Simulation summary

Q: What does DFT (r2SCAN) give for VMo<sub>2</sub>C<sub>2</sub> (R-3m)?
A: The electrical resistivity due to phonon scattering at 300 K in the direction of highest conductivity (r²SCAN plus any spin-orbit coupling correction) is 24.31 μΩ cm.

Task: estimate the DFT (r2SCAN) result for ScPdGa (Pnma).
Answer: electrical resistivity due to phonon scattering at 300 K in the direction of highest conductivity (r²SCAN plus any spin-orbit coupling correction) 36.68 μΩ cm

Q: What does DFT (r2SCAN) give for Mg<sub>2</sub>Si (Pnma)?
A: The electrical resistivity due to phonon scattering at 300 K in the direction of highest conductivity (r²SCAN plus any spin-orbit coupling correction) is 48.52 μΩ cm.

Q: What does DFT (r2SCAN) give for MgZr<sub>3</sub> (Cmcm)?
A: The electrical resistivity due to phonon scattering at 300 K in the direction of highest conductivity (r²SCAN plus any spin-orbit coupling correction) is 101.27 μΩ cm.